Calculated properties

With GGA-PBE, we obtain for NaS$_4$ScY$_2$ (C2/m, no. 12) (uniaxial strain ε = -1.5% along [010]) a longest Na–neighbour distance in the first coordination sphere of 2.777 angstrom and an average lateral strain of 0.418 %.
Calculations on KNaO$_3$Ti (C2/c, no. 15) (uniaxial strain ε = +1.5% along [010]) with GGA-PBEsol yield a longest Na–neighbour distance in the first coordination sphere of 2.328 angstrom and an average lateral strain of -0.343 %.